Computed values

PBEsol predicts that Pr2CuN3 (Immm) has a density of states N(E) averaged over approximately E$_{F}$ ± 0.2 eV of 2.197 states/eV per atom, a spin polarization ratio near the Fermi energy of 90.52 % and a maximum atom-resolved spin moment of 1.461 μB.
HSE06 predicts that LaYFe$_{2}$CSi$_{2}$ (Cm) has an atomic volume of 16.2 Å3/atom.
MACE-MPA-0 (machine-learned potential) gives Cs$_{2}$GaInI$_{6}$ (P4/mmm) a Hill-averaged shear modulus G$_{H}$ of 7.53 GPa, a VRH Young's modulus of 19.25 GPa, an elastic modulus C$_{11}$ of 25.96 GPa, an elastic modulus C$_{12}$ of 9.59 GPa, an elastic modulus C$_{13}$ of 8.84 GPa and an elastic modulus C$_{33}$ of 23.89 GPa.
PBEsol gives RhCo3Ni2Ga6 (I4/mmm) (-1.5% biaxial strain in the (110) plane) (remark: doubtful: the cells may be in different spin or electronic states, so their differences needn't come from the stated change) a density of states N(E) averaged over approximately E$_{F}$ ± 0.4 eV of 0.591 states/eV per atom.
PET-MAD-S 1.6 (machine-learned potential) predicts that Sc$_{6}$AsN$_{5}$ (P31m) has an atomic volume of 15.8 Å3/atom.
RPA@r2SCAN predicts that MnF$_{3}$ (Pm$\bar{3}$m) (no spin) (remark: doubtful: it includes the strain energy of another functional's geometry) has a ΔE vs. FM start of 1886 meV per Mn atom.
HSEsol predicts that Zr4FeN2 (Cmcm) (spins ferromagnetic) has a net spin moment of 0.17 μB/atom.
r²SCAN gives Ag$_{3}$Sn (Imm2) a density of states N(E) averaged over approximately E$_{F}$ ± 0.2 eV of 0.270 states/eV per atom, a mean Fermi velocity ⟨v$_{F}$⟩ of 10.53 10⁵ m/s and an E − E(Pmmn) of 44.74 meV per atom.
HSE06 gives Sc$_{6}$P$_{2}$SbAs$_{3}$ (Cm) a computed bandgap of 0.00 eV.
MACE-MPA-0 (machine-learned potential) predicts that In$_{6}$NSb$_{2}$PAs$_{2}$ (Cm) (+1.2% biaxial strain in the (001) plane) has an atomic volume of 28.6 Å3/atom.
PBEsol predicts that Ca4Fe4P4CN3 (I4mm) has a density of states N(E) averaged over approximately E$_{F}$ ± 0.4 eV of 0.438 states/eV per atom, a Hill-averaged shear modulus G$_{H}$ of 82.47 GPa, a VRH Young's modulus of 206.9 GPa, an elastic modulus C$_{11}$ of 266.9 GPa, an elastic modulus C$_{12}$ of 64.34 GPa and an elastic modulus C$_{13}$ of 82.01 GPa.
r²SCAN predicts that Mg$_{2}$HgZn$_{2}$Se$_{5}$ (R3m) has an atomic volume of 25.4 Å3/atom.